* Sn2FeBa3O9 (P-3m1, no. 164), -0.8% uniaxial strain along [11-20]: DFT-PBEsol calculated band-gap energy 0.00 eV
* Co4Fe4SiGe3 (P-1, no. 2): hybrid DFT (HSE06) calculated band-gap energy 0.00 eV
* GaCuDy2 (P4/mmm, no. 123), -2.25% uniaxial strain along [001]: HISS (remark: not the ground state) calculated band-gap energy 0.00 eV
* Pt2S2SeTe (P21/m): rev-vdW-DF2 calculated band-gap energy 0.00 eV
* Hf2CAs (P63/mmc, no. 194), +2% biaxial strain in the (0001) plane, other dimensions held: PBEsol+SOC calculated band-gap energy 0.00 eV
* TaNb2VO10 (Cm), at 8 GPa: B3LYP calculated band-gap energy 3.22 eV
* GdKTe4 (P4/nbm, no. 125): PBEsol+SOC calculated band-gap energy 0.00 eV
* W5Ta4Cu (P4/mmm, no. 123): LAK calculated band-gap energy 0.00 eV